First-principles data

4H-SiC, tantalum at the silicon position, 4H polytype, charge 0, spin 1/2, on the quasi-cubic site of Si, about C1 symmetry, nucleus: C with 3 Si at 1.85 to 1.86 Å and 1 Ta at 2.08 Å, 2.08 Å from the atom with the most spin / PBEsol on HSE06 geometries (remark: not fully relaxed) / carbon-13 contact hyperfine coupling: -3.08 MHz / dipolar ¹³C hyperfine coupling constant T (A∥ = a_iso + 2T): 2.20 MHz / spin-up minus spin-down electron count in the atom's Voronoi cell: 0.040 electrons
amorphous oxide with a metal composition of In:Ga:Zn = 2:3:1, Zn atom (bonded to 4 O; to 5 O without the defect; 3.64 Å from the defect) at interstitial H (charge -1; as a hydroxyl; nearest metals In at 2.6 Å, Ga at 2.6 Å, In at 2.7 Å, Ga at 2.8 Å and In at 2.8 Å) / HSE06 on r2SCAN geometries (remark: such values missed their lab check; a learned potential made the glass; metals trap two of the electrons, and in HSE06 such forms are almost never as stable as charge +1; includes a lasting rearrangement of the glass) / electric quadrupole interaction constant C_Q(⁶⁷Zn): -26.7 MHz
Si-C bond of SiF3-C6H5 cleaved by water in aqueous solution (a cluster model of an as-made or plasma-treated low-k film), in neat water with 3 additional explicit waters, associative route / ωB97M-V/SMD//B3LYP-D4 (remark: this method missed its lab check) / Gibbs energy of activation at 25 °C taken as the largest increase from the reactants or any preceding minimum: 121.4 kJ/mol / log10 of the reaction rate per bond in 1/s from the Eyring equation for pure water at 25 °C: -8.5
GaAs, interstitial molybdenum, spin-polarized, total moment 1 μB at charge state +1 and 0 μB at charge state 0 / DD-r2SCAN (remark: such values missed their lab check) / lattice relaxation energy in charge state +1, starting from the relaxed structure of charge state 0: 0.17 eV / HR factor, q = +1, starting at the q = 0 geometry: 12 / effective harmonic phonon energy of the q = +1 potential energy curve in the +1/0 configuration coordinate diagram: 14 meV / lattice relaxation energy in charge state 0, starting from the relaxed structure of charge state +1: 0.17 eV / HR factor, q = 0, starting at the q = +1 geometry: 11 / effective harmonic phonon energy of the q = 0 potential energy curve in the +1/0 configuration coordinate diagram: 15 meV
wurtzite CdS in P63mc, Te on S's site / DD-RSH-CAM / nearest-neighbor Te-S distance (charge state +2): 2.46 angstrom / off-center displacement of Te (charge state +2): 0.72 angstrom
a single Ta adatom on α-cristobalite SiO2(101) with 2.4 OSiMe3 and 2.4 OH per nm², unreacted with the surface / HSE06+D3(BJ)//r2SCAN+rVV10 (remark: the same calculation in r2SCAN+rVV10 missed its lab check; an atom lies within the surface; rests on an intact structure that is metastable against reacting with the surface) / E_bind vs. free atom (> 0 if bound): 0.86 eV
gaseous Si(NMe2)3(OH), name: tris(dimethylamino)(hydroxy)silane / G0W0@ωB97X-D3(BJ)//ωB97X-D3(BJ) / binding energy of occupied level 13 counted down from the HOMO, degenerate levels counted once: 15.5 eV / binding energy of occupied level 14 counted down from the HOMO, degenerate levels counted once: 16.1 eV / binding energy of occupied level 15 counted down from the HOMO, degenerate levels counted once: 16.7 eV / binding energy of occupied level 16 counted down from the HOMO, degenerate levels counted once: 17.9 eV
aqueous cleavage of the Si-O bond of SiH(CH3)2-OSiH3 (a cluster model of a silylated oxide or low-k film) by HF, plus 3 explicit H2O, etchant conc. 1 M, proceeding associatively / PBE0-D3(BJ)/SMD//B3LYP-D4 (remark: this method missed its lab check; in ωB97M-V/SMD it lies below a neighboring minimum, so is no barrier from that side) / Gibbs activation energy ΔG‡ of TS1 measured from the separate reactants (2 H transfers with formation of the Si-F bond, 25 °C): 80.9 kJ/mol